Computed values

We ran DFT-PBE on a Mn2SiV(110) slab [Fm-3m] (7.9 Å slab) (remark: doubtful) and found that its net magnetic moment is 0.46 μB per atom. When Hg2STe2Zn [Imm2] is calculated with PBE+D3, the calculated band gap is 0.00 eV. Experimentally, Pb (Fm-3m) has a work function of 3.94 eV (contact potential). When a hcp Pb(10-10) slab [P63/mmc] (9.0 Å slab) is calculated with DFT-r2SCAN, the work function is 3.81 eV. When the (11-20) surface of InAlAsP [P3m1] (4.1 Å film) is calculated with PET-OMat-S (machine-learned potential), the surface energy is 0.49 J/m². We ran PBE+D3(BJ) on a neutral Ga vacancy (site 1 of 2) in GaSe [P-6m2] (under -0.75% of biaxial strain in the (0001) plane, 32-atom cell) and found that its mean outward shift of the defect site's first shell of neighbours is -0.608 Å and its largest shift of a host atom is 1.185 Å. When Al-site Cd in AlIn2Sb3 [P3m1] (sublattice concentration 1/4) is calculated with DFT-PBE, the substitution energy is 0.44 eV. When the (100) surface of FeCoNi [Imm2] (3.7 Å film) is calculated with PET-OMat-S (machine-learned potential), the surface energy is 2.37 J/m². When ordered Cd0.2Mg0.8O [Cm] is calculated with DFT-PBE, the formation energy is -2.27 eV per atom.